Calculated properties

1. α-quartz SiO2(0001) with 9.7 F per nm², surface O atom (bonded to 2 Si; 1.8 Å below the surface's top heavy atom; one of 7 alike): HSE06 ΔSCF on r2SCAN+rVV10 geometries (remark: its lab check passed, but had no case like this) O 1s photoelectron peak position on a vacuum-referenced binding-energy scale calibrated with one experimental line 539.29 eV, XPS chemical shift of O 1s from the substrate component 0.28 eV
2. zincblende boron monoarsenide, B-site vacancy paired with interstitial H, most stable geometry for each charge state: DD-r2SCAN (remark: not checked against measurements) acceptor ionization energy (0/-) 0.64 eV, rate of change with pressure of E_T − E_V for the (0/-1) level -13 meV/GPa, pressure coefficient of E_C − ε(0/-1) 6 meV/GPa
3. melt-quenched amorphous InGaZnO4 (quench rate 3 K/ps), Zn atom (neighbours O at 1.96, 2.09 and 2.18 Å; H at 1.54 Å; nearest metal Ga at 3.07 Å; 1.54 Å from the defect) at interstitial H (charge -1; as H on metal; nearest metals Zn at 1.5 Å, Ga at 2.5 Å, Ga at 2.7 Å, In at 2.9 Å and Ga at 3.0 Å): LAK ΔSCF on r2SCAN geometries (remark: not checked against measurements; a learned potential made the glass; usually not the lowest form at this charge; includes a lasting rearrangement of the glass; without the cell's charged background, about 0.2 eV higher per unit of positive charge) Zn 2p core-level shift (CLS) from the mean Zn binding energy in the pristine film 0.05 eV
4. hydrogen-terminated Si(001)-2×1 surface with one germanium atom just beneath the reaction site, reaction SiH4(g) + H* → SiH3* + H2(g) (exchange with a surface group; the molecule's Si atom gives one of its own H atoms to the leaving group, and takes the surface's) at a surface Si atom, slab model with a 2.36 nm² lateral cell: HSE06-D3(BJ)//r2SCAN+rVV10 (remark: not checked against measurements) adsorption energy prior to reaction, negative for binding -0.30 eV, ΔE_rxn from the separated reactants to the separated products -0.28 eV, energy of the adsorbed products relative to the separated reactants, before desorption -0.32 eV, energy required to desorb the gaseous product 0.05 eV
5. the gas-phase dissociative electron attachment e⁻ + MgCp(SMe) → MgCp + SMe⁻: PBE0-D3(BJ)//ωB97X-D3(BJ) (remark: not checked against measurements) thermodynamic energy threshold E_thr at 0 K 1.44 eV
6. bare Cu(111) slab, bis(ethylcyclopentadienyl)ruthenium adsorbed on a full inhibitor layer of butylamine (bound by BuNH2 → C4H10N* + ½ H2; 6.1 per nm²), 10 Pa gas pressure, 1.48 nm² cell: transition-state theory on r2SCAN+rVV10 (remark: not checked against measurements; with estimated vibrations) common logarithm of the fraction of sites occupied by the intact molecule at equilibrium at 250 °C, disregarding reactions -11.2
7. Mo(110) (clean surface), C atom (bonded to 3 C and Ru; C-C 1.43 to 1.50 Å, C-Ru 2.16 Å) of intact adsorbed (2,4-dimethylpentadienyl)(ethylcyclopentadienyl)ruthenium, areal coverage of 0.89 per square nanometer: PBEsol ΔSCF on r2SCAN+rVV10 geometries (remark: not checked against measurements; partly dissociated, with a bond stretched by over 18%) core-level C 1s binding-energy shift (relative to C bonded to 3 C and Ru in gaseous Ru(EtCp)(dmpd), 1.42, 1.43, 1.50 and 2.23 Å from its heavy neighbours, after adding the adsorbate-free surface's work function) -0.90 eV
8. amorphous In-Ga-Zn oxide (In:Ga:Zn = 3:1:1), Zn atom (bonded to 5 O; to 4 O without the defect; 3.68 Å from the defect) at an O vacancy holding one H (charge -1; as H on metal; the missing O was bonded to 2 In and 1 Zn; nearest metals In at 1.6 Å, In at 2.1 Å, In at 2.2 Å, Zn at 2.6 Å and Zn at 3.1 Å): r²SCAN (remark: such values missed their lab check; a learned potential made the glass; it may ionize in a larger cell; metals trap two of the electrons, and in HSE06 such forms are almost never as stable as charge +1) ⁶⁷Zn quadrupolar coupling constant C_Q -15.4 MHz, EFG asymmetry parameter η 0.75
9. conversion of adsorbed CCH2CH2CO and adsorbed oxygen into adsorbed CCHCH2CO and adsorbed OH on Ru(0001): r2SCAN+rVV10//rev-vdW-DF2 (remark: the same calculation in rev-vdW-DF2 missed its lab check) energy barrier measured from the isolated adsorbed reactants 1.68 eV
10. amorphous indium gallium zinc oxide with an atomic ratio of In:Ga:Zn = 2:1:1, O atom (neighbours Ga at 1.88 Å (which has 3 O), Ga at 2.03 Å (5 O), Zn at 2.18 Å (3 O), In at 2.23 Å (5 O); 2.46 Å from the defect) at an O vacancy holding one H (charge -1; as H on metal; the missing O was bonded to 2 Ga and 1 Zn; nearest metals Ga at 1.7 Å, Ga at 1.9 Å, Zn at 2.4 Å, Ga at 2.6 Å and Ga at 3.7 Å): r²SCAN (remark: not checked against measurements; a learned potential made the glass; the structure isn't a minimum in HSE06; metals trap two of the electrons, and in HSE06 such forms are almost never as stable as charge +1; without the cell's charged background, about 0.2 eV higher per unit of positive charge; with the core hole its sign may differ) O 1s BE shift (initial state only) vs. mean O BE of the defect-free film 0.74 eV, initial-state ΔBE(O 1s) vs. the same atom without the defect 0.39 eV
11. dissociation of adsorbed AlH(CH3)2 into adsorbed AlH(CH3) and CH3 on mixed Al/Sc-terminated Al3Sc(111) precovered with 16.4 aluminum atoms per nm², slab area 1.16 × 10⁻¹⁴ cm² per cell: harmonic transition-state theory on optB88-vdW//rev-vdW-DF2 (remark: the same calculation in rev-vdW-DF2 missed its lab check on clean surfaces' barriers; the surface itself rearranges; counts from the reactant's rearranged layer) log10 of the probability of reaction per surface impingement from the gas at 300 °C 0.0
12. the Mo-terminated A15 Mo3Al(001) / 7 atomic planes of Ta-terminated rock-salt TaN(111) / Mo-terminated A15 Mo3Al(001) junction, listed from the bottom up, matched at 5:15:5 surface cells, strained by up to 2.1%, each crystal's close-packed rows turned from the last one's by 13° then 13°: GGA-PBEsol (remark: the same calculation in r2SCAN missed its lab check; an idealized interface; a lower structure may exist) W_ad between TaN and the overlying Mo3Al 4.46 J/m²